Simulation summary

With DFT-r2SCAN, we obtain for the Sb(Se) defect in HfSeH₂ [No. 160] (1 out of 16) (remark: doubtful) a total magnetic moment per cell of 0.250 μ_B and a highest spin magnetic moment among all atomic sites of 0.056 μ_B.
Calculations on the neutral V(Mo) defect (site 1 of 2) in BaMoO₃ [No. 166] (supercell size: 30 atoms) with DFT-PBEsol (remark: doubtful) yield a total magnetic moment per cell of 3.157 μ_B.